DFT results

At the MACE-MPA-0 (machine-learned potential) level, tetragonal Mo1 N1 W1 in I4_1md, #109 shows an E_form of -0.2 eV per atom.